Simulation summary

crystal, space group, method, modulus of rigidity [GPa], Young's modulus [GPa]
LiCu2Mg2Be2Al3S10, P21, DFT (r2SCAN), 33, 86
Li2ScHfN3, P2/m, DFT (r2SCAN), 136, 317
Co3Ni2CuTe2, P3m1, DFT (r2SCAN), 14, 37
Mn4Fe3Ga2, P-1, DFT (r2SCAN), 44, 116